Calculated properties

Ir3 Nb3 Pt2 [P42/n, no. 86], (102) slab / DFT (r2SCAN) / specific surface energy: 2.4 J/m2
KNO3 [R-3c], (01-18) surface / r2SCAN+rVV10 (remark: perhaps lowered by a distortion) / specific surface energy: 0.1 J/m2
Li3 Na3 Sb2 [P-3m1, no. 164], (0001) slab / r2SCAN+rVV10 / specific surface energy: 0.3 J/m2
Hf1 N1 Zr3 [Pmn21, no. 31], (021) slab / DFT (r2SCAN) / specific surface energy: 1.9 J/m2